Simulation summary

gaseous In(SiCl3)Cl2, name: dichloro(trichlorosilyl)indium
functional: binary-encounter-Bethe (BEB) theory on Hartree-Fock orbitals with an ωB97M-V threshold
remark: not checked against measurements
peak total electron-impact ionization cross section: 20.4 Å²
electron energy at the peak of the ionization cross section: 73 eV

gaseous ZnCl(OPh)
functional: PBE0-D3(BJ)
dipole moment: 0.41 D
HOMO energy: -6.47 eV
calculated HOMO-LUMO gap: 5.01 eV
zero-point energy: 251.4 kJ/mol
standard entropy at 298 K: 394 J/(mol K)
harmonic wavenumber of the strongest infrared band: 1308 cm-1

adsorbed H atom on CO-precovered Ru(0001), CO precoverage 7.5 × 10¹⁴ cm⁻², 1.59 nm² surface supercell
functional: r2SCAN+rVV10//rev-vdW-DF2
remark: the same calculation in rev-vdW-DF2 missed its lab check on clean surfaces
formation energy (against H2(g)): -0.60 eV

clean (110) surface of molybdenum, MoO2Cl2 adsorbed on a full inhibitor layer of 3-hexyne (bound by hexyne → C6H9* + ½ H2; 3.3 per nm²), 1.54 nm² surface unit cell
functional: rev-vdW-DF2//r2SCAN+rVV10
remark: not checked against measurements; the adsorbed precursor is ionized, so this holds only at about one per cell
molecular adsorption energy (negative if bound): -0.56 eV

amorphous indium-gallium oxide (1:5 In:Ga), O vacancy holding two H (charge +1; as H2; the missing O was bonded to 1 In and 2 Ga; nearest metals Ga at 1.9 Å, Ga at 2.2 Å, In at 2.4 Å, Ga at 3.3 Å and Ga at 3.6 Å)
functional: HSE06 on r2SCAN geometries
remark: not checked against measurements; a learned potential made the glass; this form is never the stable one in HSE06
standard deviation of the whole ESR pattern from In, Ga and H hyperfine splittings: 59.4 mT
standard deviation of the whole ESR pattern from In, Ga and H hyperfine splittings (without the nucleus that adds most): 27.9 mT
participation ratio of the spin (as a share of a cell of about 180 atoms): 0.041

aqueous SiH2(SiH3)-SiH3 + H2O reaction assisted by NH3 (Si–Si cleavage in a cluster model of silicon), extra explicit waters: 3, etchant: 1 M, mechanism: associative
functional: DLPNO-CCSD(T)/CBS//B3LYP-D4 plus ωB97M-V/SMD solvation
remark: this method missed its lab check
Gibbs energy barrier at 25 °C (largest rise from the reactants or any minimum reached first): 100.4 kJ/mol
log10 of the Eyring rate per bond in s⁻¹ (25 °C, 1 mol/L of etchant): -4.8

gaseous IrH(PF3)3
functional: ωB97X-D3(BJ)
dipole moment: 0.33 D

unsupported 8-cation-layer (011) slab cleaved from ferroelectric o-Hf0.5Zr0.5O2 (Pca21), polarization along c, alternating Hf and Zr planes, 3 O per 37 Å² cell on each surface replaced by 2 F each
functional: one-shot HSE06 on r2SCAN+rVV10 orbitals and geometries
remark: not checked against measurements; the k-mesh can miss a band edge
electron affinity (from the bulk band edge, polarization's positive face): 3.89 eV
electron affinity (from the bulk band edge, polarization's negative face): 5.09 eV

gas-phase dissociation SiMe3(StBu) → SiMe3 + StBu
functional: PBE0-D3(BJ)//ωB97X-D3(BJ)
remark: not checked against measurements
bond dissociation energy at 0 K: 3.72 eV

Ir(111) with a terrace F coverage of 3.9 nm⁻², etch step *IrF3 + *F → IrF4(g) (the Ir is an adatom, and takes F from the terrace), surface unit cell of 1.02 nm²
functional: rev-vdW-DF2//r2SCAN+rVV10
remark: not checked against measurements; a higher saddle may lie on the way; the open-shell product is less sure
overall barrier (largest rise from any state to a later one, desorption included): 2.83 eV

cubic Ni2TaAl (space group #225), after r2SCAN structural relaxation
functional: LAK + Boltzmann transport with a constant relaxation time
remark: the same calculation in r2SCAN missed its lab check on Hall coefficients for a constant mean free path; the lattice has imaginary phonons at 295 K in one or more functionals
ordinary weak-field Hall coefficient at 295 K (negative if electron-like): 1.43 ×10⁻¹⁰ m³/C

low-density a-InGaZnO4 model with ρ = 5.24 g·cm⁻³, Zn atom (bonded to 3 O at 1.83 to 1.93 Å), defect-free quenched configuration #6
functional: LAK on r2SCAN geometries
remark: such values missed their lab check; a learned potential made the glass
quadrupole coupling C_Q of ⁶⁷Zn: 54.0 MHz

the aqueous cleavage of the Si-Sn bond of SiH2(OH)-SnH3 (a cluster model of SiGeSn) by water, 3 further explicit waters, in pure water, direct path with no adduct
functional: PBE0-D3(BJ)/SMD//B3LYP-D4
remark: this method missed its lab check
Gibbs energy barrier at 25 °C (largest rise from the reactants or any minimum reached first): 55.8 kJ/mol
log10 of the Eyring rate per bond in s⁻¹ (25 °C, in pure water): 3.0

Ni–Br pair (neutral atoms, isolated), lowest-lying state found, classical elastic scattering, repulsive part of the interaction, vs. relative kinetic energy
functional: scalar-relativistic CCSD(T)
remark: not checked against measurements
momentum-transfer cross section (at 100 eV): 3.62 Å²
momentum-transfer cross section (at 300 eV): 2.32 Å²
momentum-transfer cross section (at 1000 eV): 1.30 Å²

4H-SiC(0001) surface with each topmost Si atom capped by one OH, etch step (*C)3Si(OH) + H2O(g) → (*C)2Si(OH)2 + *CH (H2O breaking the Si-C back bond), 0.98 nm² supercell
functional: HSE06-D3(BJ)//r2SCAN+rVV10
remark: r2SCAN+rVV10 missed its lab check on barriers; a higher saddle may lie on the way; on the hexagonally stacked one of this polytype's two terraces; the saddle covers only a later part of the step; the saddle covers only part of the step
reverse barrier: 1.09 eV

Si3N4 on (111)-oriented Si, mean line of the regular Si atoms inside the amorphous Si3N4 in a stack
functional: r2SCAN ΔSCF on HSE06 geometries
remark: one small model of the interface; the frozen core made Si's shifts 12% too large in test molecules; includes this model's interface dipole
core-level Si 2p binding-energy shift (relative to the mean line inside the Si): 2.65 eV

m-hafnium oxide, interstitial nitrogen, total magnetization (μB): 0 for q = +3, 1 for q = +2
functional: HSE06
remark: such values missed their lab check
relaxation energy (charge +3, from the geometry of charge +2): 1.27 eV
Huang Rhys factor (charge +3, from the geometry of charge +2): 31
effective phonon energy (charge +3, along the +3/+2 configuration coordinate): 36 meV
relaxation energy (charge +2, from the geometry of charge +3): 1.40 eV
Huang Rhys factor (charge +2, from the geometry of charge +3): 35
effective phonon energy (charge +2, along the +3/+2 configuration coordinate): 35 meV

reaction TaHCp2* → TaH(Cp)* + (Cp)* on Si-terminated TaSi2(10-12)
functional: RPBE//rev-vdW-DF2
remark: the barrier may be far too high, as the path may not begin at the reactant's lowest pose
activation barrier from the adsorbed reactant: 1.20 eV

α-quartz silica (space group #154), silicon-site boron, charge +1, spin 1, about C2 symmetry, nucleus: O with 2 Si at 1.59 to 1.63 Å, 2.61 Å from the atom with the most spin, mean of 2 alike
functional: HSE06
remark: a lower, rearranged state exists; HSE06, which gave the structure, may spread the hole too far
net p spin on the atom (in its PAW sphere): 0.045 electrons

orthorhombic Ti3B4 (space group #71)
functional: PBEsol + Boltzmann transport
remark: the same calculation in r2SCAN missed its lab check
electron mean free path at 295 K, as ρλ over the phonon-limited resistivity (along a): 10.6 nm
electron mean free path at 295 K, as ρλ over the phonon-limited resistivity (along b): 11.9 nm
electron mean free path at 295 K, as ρλ over the phonon-limited resistivity (along c): 11.5 nm
current-weighted electron mean free path at 295 K (along a): 12.1 nm
current-weighted electron mean free path at 295 K (along b): 12.9 nm
current-weighted electron mean free path at 295 K (along c): 12.4 nm

an isolated pair of neutral Ne and Si atoms, lowest electronic state found, relative to the separate atoms
functional: scalar-relativistic CCSD(T)
remark: not checked against measurements
interaction energy (1.4 Å apart): 5.217 eV
interaction energy (1.5 Å apart): 3.617 eV
interaction energy (1.6 Å apart): 2.563 eV
interaction energy (1.8 Å apart): 1.335 eV
interaction energy (2 Å apart): 0.700 eV
interaction energy (2.2 Å apart): 0.355 eV

SiHN(C(CH3)(NCH3))(CH3)* → SiN(C(CH3)(NCH3))(CH3)* + H* on the Cu(111) surface
functional: r2SCAN+rVV10//rev-vdW-DF2
remark: not checked against measurements
reaction energy (each species adsorbed separately): -0.07 eV

polar orthorhombic (Pca21) ZrO2 with Ga on 12.5% of the cation sites and F on 6.25% of the anion sites, stress-free, one quasi-random Zr28Ga4O60F4 cell, uniform polarization reversal with oxygen crossing the cation planes, through Pbcm
functional: r2SCAN
remark: not checked against measurements
switching barrier: 148.8 meV per formula unit
energy of the reversed state relative to the start, with the dopants left in place: 15.7 meV per formula unit
spontaneous polarization (half the charge switched along c): 77.5 μC/cm²

clean Si(001)-2×1, reaction AsH2C(CH3)3(g) → AsHC(CH3)3* + H* (dissociative adsorption) at neighbouring atoms of two dimers in one row (bare Si and bare Si), 2.36 nm² cell
functional: HSE06-D3(BJ)//r2SCAN+rVV10
remark: r2SCAN+rVV10 missed its lab check on barriers; the path was followed in a higher electronic state
activation barrier (from the adsorbed state): 0.40 eV
transition-state energy (relative to the separated reactants): -1.35 eV
reverse barrier: 1.21 eV